{"formula": "Ta3AlC2", "sg": "P63/mmc", "case": "(10-10) surface", "xc": "r2SCAN", "work function Φ [eV]": 3.87}